DFT results

Within r2SCAN+rVV10, SrCaGe (100) on top of MgTe (10-10) is found to have a work of interfacial separation of 0.84 J/m^2, a shortest interatomic distance across the interface of 2.63 Å and a potential step due to the interface dipole of -1.94 eV.

Within r2SCAN+rVV10, Ag3PSe4 (010) on top of SrF2 (111) is found to have a work of interfacial separation of 0.34 J/m^2, a shortest interatomic distance across the interface of 2.57 Å and a potential step due to the interface dipole of 0.44 eV.